Simulation summary

According to HSE, La incorporated on the Hf sublattice paired with an O vacancy (La_Hf–V_O) in ordered Hf0.5Zr0.5O2 [No. 7] (polar orthorhombic phase, Hf and Zr in alternate (001) planes, charge -2, spin 1/2, on the O site with 2 Hf and 1 Zr at a mean 2.11 Å, about C1 symmetry, nucleus: Zr with 6 O at 2.05 to 2.38 Å, 5.06 Å from the atom with the most spin) (remark: hardly checked against measurements for such a metal; the orbital term is left out, and may be large; the isotropic part lacks core polarization) has a ⁹¹Zr anisotropic hyperfine coupling constant b (A∥ = a + 2b) of 1.21 MHz. At the PBEsol on HSE06 geometries level, Ag incorporated on the Zr sublattice (Ag_Zr) in monoclinic zirconium dioxide [No. 14] (charge -2, spin 1/2, about C1 symmetry, nucleus: Zr with 7 O at 1.99 to 2.28 Å, 3.71 Å from the atom with the most spin) (remark: hardly checked against measurements for such a metal; the isotropic part lacks core polarization) shows a ⁹¹Zr anisotropic hyperfine coupling constant b (A∥ = a + 2b) of -1.49 MHz.